First-principles data

SrAl2Ge2O8 [C2/c, No. 15]
functional: HSE06 hybrid DFT
theoretical least direct gap: 5.78 eV